When the reactant complex of the gas-phase protolysis RuF5 + HI → RuF4I + HF (quartet) is calculated with ωB97X-D3(BJ), the entropy minus the summed entropies of the isolated reactants, all at 1 bar and 298 K is -126.4 J/(mol K), the net charge of the first reactant fragment from Hirshfeld population analysis is -0.34 e and the excess of spin-up over spin-down electrons on the first reactant's atoms is 3.01.
When the reactant complex of the gas-phase ligand exchange ScH2Br + SiH4 → ScH3 + SiH3Br (singlet) is calculated with ωB97X-D3(BJ), the entropy minus the summed entropies of the isolated reactants, all at 1 bar and 298 K is -126.4 J/(mol K), the bond length d_Sc–Si of the additional bond between the two reacting species is 2.79 Å, the Mayer bond order (MBO) of the additional Sc–Si bond linking the reactants is 0.36, the bond length d_Sc–H of the additional bond between the two reacting species is 2.27 Å, the Mayer bond order (MBO) of the additional Sc–H bond linking the reactants is 0.14 and the bond length d_H–Si of the additional bond between the two reacting species is 2.38 Å.
When the reactant complex of the gas-phase ligand exchange NbCp(CO)4 + Al(CH3)3 → Nb(CH3)(CO)4 + Al(CH3)2Cp (S = 0) is calculated with ωB97X-D3(BJ), the entropy minus the summed entropies of the isolated reactants, all at 1 bar and 298 K is -164.2 J/(mol K) and the net charge of the first reactant fragment from Hirshfeld population analysis is 0.16 e.
We ran ωB97X-D3(BJ) on the reactant complex of the gas-phase protolysis Ni(tmeda)Cl2 + (CH3)2NNH2 → Ni(CH3N(CH3)NH)(tmeda)Cl + HCl (triplet; tmeda: tetramethylethylenediamine) and found that its entropy minus the summed entropies of the isolated reactants, all at 1 bar and 298 K is -200.0 J/(mol K), its net charge of the first reactant fragment from Hirshfeld population analysis is -0.10 e and its excess of spin-up over spin-down electrons on the first reactant's atoms is 1.93.
We ran ωB97X-D3(BJ) on the post-reaction complex of the gas-phase protolysis Hf(CH₃O)₃I + HI → Hf(CH₃O)₂I₂ + CH₃OH (S = 0) and found that its entropy minus the summed entropies of the isolated reactants, all at 1 bar and 298 K is -147.2 J/(mol K) and its net charge of the first reactant fragment from Hirshfeld population analysis is 0.06 e.
We ran ωB97X-D3(BJ) on the product complex of the gas-phase abstraction Ga(C2H5)3 + O → Ga(C2H4)(C2H5)2 + OH (triplet) and found that its entropy minus the summed entropies of the isolated reactants, all at 1 bar and 298 K is -98.7 J/(mol K), its bond length d_Ga–O of the additional bond between the two reacting species is 1.82 Å, its Mayer bond order (MBO) of the additional Ga–O bond linking the reactants is 1.09, its net charge of the first reactant fragment from Hirshfeld population analysis is 0.43 e and its excess of spin-up over spin-down electrons on the first reactant's atoms is 1.97.
When the RhCl₃·CH₃C(O)OH adduct preceding gas-phase protolysis to Rh(CH₃C(O)O)Cl₂ and HCl (S = 0) is calculated with ωB97X-D3(BJ) (remark: a ground state's spin is unsure), the entropy minus the summed entropies of the isolated reactants, all at 1 bar and 298 K is -170.8 J/(mol K).
We ran ωB97X-D3(BJ) on the reactant complex of the gas-phase abstraction Ru(MeCp)2 + OH → Ru(cyclo[C(CH2)CHCHCHCH])(MeCp) + H2O (spin doublet) and found that its entropy minus the summed entropies of the isolated reactants, all at 1 bar and 298 K is -115.7 J/(mol K), its net charge of the first reactant fragment from Hirshfeld population analysis is 0.05 e and its excess of spin-up over spin-down electrons on the first reactant's atoms is 0.01.
When the reactant complex (RC) of the protolysis AlH(CH₃)₂(g) + CH₃SH(g) → Al(CH₃S)(CH₃)₂(g) + H₂(g) (S = 0) is calculated with ωB97X-D3(BJ), the entropy minus the summed entropies of the isolated reactants, all at 1 bar and 298 K is -156.7 J/(mol K) and the net charge of the first reactant fragment from Hirshfeld population analysis is -0.30 e.
We ran ωB97X-D3(BJ) on the TaI₅·(CH₃)₃CNH₂ adduct preceding gas-phase protolysis to Ta((CH₃)₃CNH)I4 and HI (S = 0) and found that its entropy minus the summed entropies of the isolated reactants, all at 1 bar and 298 K is -187.9 J/(mol K) and its net charge of the first reactant fragment from Hirshfeld population analysis is -0.18 e.
We ran ωB97X-D3(BJ) on the pre-reaction complex of the gas-phase reaction Al(CH₃)₃ + HOSiH₂OSiH₂OH → Al(OSiH₂OSiH₂OH)(CH₃)₂ + CH₄ (singlet; path: direct proton transfer from the second OH; second reactant: a molecular model of a pair of neighbouring silanols; surface modeled: silica) and found that its entropy minus the summed entropies of the isolated reactants, all at 1 bar and 298 K is -187.5 J/(mol K) and its net charge of the first reactant fragment from Hirshfeld population analysis is -0.22 e.
When the reactant complex (RC) of the protolysis W(CH₃)₅(NH₂)(g) + NH₃(g) → W(CH₃)₄(NH₂)₂(g) + CH₄(g) (S = 0) is calculated with ωB97X-D3(BJ), the entropy minus the summed entropies of the isolated reactants, all at 1 bar and 298 K is -167.7 J/(mol K) and the net charge of the first reactant fragment from Hirshfeld population analysis is -0.27 e.
We ran ωB97X-D3(BJ) on the reactant complex of the gas-phase protolysis Ru(Me-amd)2(CO)2 + (CH3)3CNH2 → Ru((CH3)3CNH)(Me-amd)(CO)2 + HMe-amd (singlet; HMe-amd: N,N'-dimethylacetamidine, Me-amd: N,N'-dimethylacetamidinate) and found that its entropy minus the summed entropies of the isolated reactants, all at 1 bar and 298 K is -212.3 J/(mol K) and its net charge of the first reactant fragment from Hirshfeld population analysis is -0.14 e.
We ran ωB97X-D3(BJ) on the reactant complex of the gas-phase ligand exchange Pt(CH3)2(cod) + AlH(CH3)2 → PtH(CH3)(cod) + Al(CH3)3 (singlet; cod: 1,5-cyclooctadiene) and found that its entropy minus the summed entropies of the isolated reactants, all at 1 bar and 298 K is -191.7 J/(mol K), its bond length d_Pt–Al of the additional bond between the two reacting species is 2.71 Å, its Mayer bond order (MBO) of the additional Pt–Al bond linking the reactants is 0.29 and its net charge of the first reactant fragment from Hirshfeld population analysis is 0.32 e.
We ran ωB97X-D3(BJ) on the encounter complex of SiCl(CH₃)₃ and SiHCl preceding the gas-phase insertion that yields CH₃SiHClSiCl(CH₃)CH₃ (S = 0) and found that its entropy minus the summed entropies of the isolated reactants, all at 1 bar and 298 K is -149.6 J/(mol K), its bond length d_Cl–Si of the additional bond between the two reacting species is 2.55 Å, its Mayer bond order (MBO) of the additional Cl–Si bond linking the reactants is 0.39 and its net charge of the first reactant fragment from Hirshfeld population analysis is 0.20 e.
When the reactant complex of the gas-phase ligand exchange Ti(N(CH3)2)3Cp + Zn(C2H5)2 → Ti(N(CH3)2)2(C2H5)Cp + Zn(N(CH3)2)(C2H5) (S = 0) is calculated with ωB97X-D3(BJ), the entropy minus the summed entropies of the isolated reactants, all at 1 bar and 298 K is -226.5 J/(mol K), the bond length d_N–Zn of the additional bond between the two reacting species is 2.37 Å, the Mayer bond order (MBO) of the additional N–Zn bond linking the reactants is 0.13 and the net charge of the first reactant fragment from Hirshfeld population analysis is 0.24 e.